First-principles data

the lithium bismuth telluride LiBiTe$_{2}$ [Fdd2, orthorhombic] was studied in r2SCAN+rVV10 (remark: without LO-TO splitting), where its highest optical phonon frequency at Γ equals 176 1/cm.
Within r2SCAN, the thallium bismuth indium selenide Tl$_{2}$BiInSe$_{4}$ [R$\bar{3}$m, rhombohedral] (remark: without LO-TO splitting) is found to have a highest optical phonon frequency at Γ of 184 1/cm.
Within r2SCAN, Bi$_{3}$LaNb$_{2}$O$_{11}$PbTe [P2$_{1}$, monoclinic] (remark: without LO-TO splitting) is found to have a highest optical phonon frequency at Γ of 870 1/cm.
Tl3InSb2Te2Se4 [P2/m] was studied in r2SCAN (remark: without LO-TO splitting), where its highest optical phonon frequency at Γ equals 221 1/cm.